First-principles data

| Formula | Space group | Case | Theory | Electron effective mass m* [mₑ] |
|---|---|---|---|---|
| CdHgMg4S2Te3Se | Cm | 2/2 superlattice | DFT-r2SCAN | 0.15 |